cubic cadmium telluride, Pd$_{Cd}$, substitution level 1/16
functional: DFT (r2SCAN)
remark: doubtful
substitutional energy: 1.85 eV

L12 AuCu$_{3}$ (Pm$\bar{3}$m), As$_{Cu}$, substitution level 1/24
functional: DFT (PBEsol)
substitutional energy: 0.60 eV

orthorhombic ordered BaIn$_{2.5}$Al$_{1.5}$ (C222), Ga$_{Al}$ (5-fold site), substitution level 1/9
functional: DFT (PBEsol)
substitutional energy: -0.29 eV

tetragonal MgC$_{2}$ (magnesium acetylide) (P4$_{2}$/mnm), Nb$_{Mg}$, substitution level 1/16
functional: MACE-MPA-0 (machine-learned potential)
substitutional energy: 1.02 eV

L10 NiCu (P4/mmm), Co substituting for Ni, 1 in 16
functional: DFT (r2SCAN)
substitutional energy: 0.07 eV

Co2FeAl (Fm-3m), Ir substituting for Co, 1 in 16
functional: DFT (PBEsol)
substitutional energy: -0.12 eV

wurtzite InAs (P63mc), Se substituting for In, 1 in 18
functional: PET-OMat-S (machine-learned potential)
substitutional energy: 1.92 eV

tetragonal AgTi$_{2}$ (I4/mmm), In$_{Ti}$, substitution level 1/18
functional: optPBE-vdW
substitutional energy: 0.12 eV

rhombohedral As$_{3}$Se$_{2}$ (R$\bar{3}$m), P$_{As}$ (3-fold site), substitution level 1/21
functional: r2SCAN+rVV10
substitutional energy: 0.18 eV

L12 PtNi3 (Pm-3m), Bi substituting for Ni, 1 in 24
functional: DFT (PBEsol)
substitutional energy: 1.19 eV

triclinic La$_{4}$MgN (P$\bar{1}$), O$_{N}$, substitution level 1/6
functional: BEEF-vdW
remark: doubtful: it includes the strain energy of another functional's geometry
substitutional energy: -2.88 eV

stannite Cu2HgGeS4 (I-42m), Pb substituting for Cu, 1 in 8
functional: hybrid DFT (HSE06)
remark: doubtful: it includes the strain energy of another functional's geometry
substitutional energy: 2.18 eV

Sc6MoO12 (R-3), Mn substituting for Sc, 1 in 18
functional: hybrid DFT (HSE06)
substitutional energy: 4.84 eV

D03 triiron aluminide, Nb$_{Fe}$ (next to 4 Al and 4 Fe), substitution level 1/24
functional: DFT (r2SCAN)
remark: doubtful: it includes the strain energy of another functional's geometry
substitutional energy: 0.73 eV

Ba3MoO6 (C2/m), Pb substituting for Ba (6-fold site), 1 in 12
functional: DFT (PBEsol)
substitutional energy: 3.42 eV

La4Si2Sb (I-42d), Ga substituting for Si, 1 in 8
functional: DFT (PBEsol)
substitutional energy: 0.48 eV

monoclinic As$_{2}$Ga$_{6}$NP$_{3}$ (Pm), Zn$_{Ga}$ (site 5 of 6), substitution level 1/12
functional: r2SCAN+D3(BJ)
substitutional energy: 0.43 eV

TaWMoP3 (R3), Zr substituting for Ta, 1 in 4
functional: DFT (LDA)
remark: doubtful: it includes the strain energy of another functional's geometry
substitutional energy: -0.56 eV

triclinic Cu$_{5}$Pt$_{6}$ (P1), Zn$_{Cu}$ (site 4 of 5), substitution level 1/15
functional: hybrid DFT (HSE06)
remark: doubtful: it includes the strain energy of another functional's geometry
substitutional energy: -0.97 eV

ScInN2 (R3m), C substituting for N (site 2 of 8), 1 in 24
functional: DFT (LDA)
remark: doubtful: it includes the strain energy of another functional's geometry
substitutional energy: 4.85 eV

Al3AsSb2 (Pm), Si substituting for Al (site 4 of 6), 1 in 12
functional: hybrid DFT (HSE06)
remark: doubtful: it includes the strain energy of another functional's geometry
substitutional energy: 1.92 eV

monoclinic AlPd$_{3}$Pt$_{4}$ (C2/m), In$_{Al}$, substitution level 1/4
functional: r2SCAN+SOC
remark: doubtful: it includes the strain energy of another functional's geometry
substitutional energy: 1.24 eV

tetragonal Pt$_{9}$SbY$_{2}$ (P4/mmm), Lu$_{Y}$, substitution level 1/4
functional: DFT (r2SCAN)
substitutional energy: -0.25 eV

triclinic Rb$_{2}$SSb$_{2}$Se$_{3}$ (P1), Cl$_{Se}$ (site 2 of 3), substitution level 1/12
functional: DFT (r2SCAN)
substitutional energy: -0.66 eV